Calculated properties

Compound & Case & Functional & Length of the new Si-Si bond in the product [Å] & Length of the new Si-H bond in the product [Å] \\
\hline
H-covered Si(110) & reaction SiHCl(g) + H* → SiH2Cl* (insertion in a surface bond) at a surface Si atom, 1.25 nm² cell & r2SCAN+rVV10 & 2.36 & 1.48 \\